DFT results

Mg2PbSn2S5 (I4/mmm) by PET-OMat-S (machine-learned potential) => mean atomic volume 23 Å³ per atom
BaSrTi2O6 (Fm-3m) by DFT-PBE => length of lattice vector a 7.969 Å, density 5.468 g/cm^3, average nearest-neighbor distance ⟨dNN⟩ 2.157 Å